DFT results

* gaseous TiCp2HCl: PBE0-D3(BJ) shortest Ti-C distance (centre to ligand) 2.332 Å, longest Ti-C distance (centre to ligand) 2.380 Å, Ti-H distance (centre to ligand) 1.664 Å, Ti-Cl distance (centre to ligand) 2.296 Å, intrinsic atomic orbital charge on the central Ti 1.07 e, Bader charge on the central Ti 1.78 e